We ran r2SCAN+rVV10 on a surface Si atom (bonded to 3 Ge, and to N of the adsorbate; 0.4 Å below the adsorbate-free surface's top heavy atom) beside reacted HfCp(NMe2)3 (split into C9H17HfN2 (on Ge) and C2H6N (on Si)) on Si0.5Ge0.5(100)-p(2×2) (clean, asymmetric-dimer model) (at a coverage of 0.82/nm²) (remark: one random arrangement of the alloy; other products may be lower) and found that its shortest bond length Si-Ge is 2.40 Å, its longest bond length Si-Ge is 2.52 Å and its bond length Si-N (to the adsorbate) is 1.73 Å.